{"compound": "SSn(001) surface", "space_group": "P2₁2₁2₁, orthorhombic", "system": "19.4 Å thick film", "method": "HISS", "calculated smallest direct gap [eV]": 1.189, "experimental value": "bulk SSn (orthorhombic, Pnma): smallest direct gap 1.3 eV (approximate)"}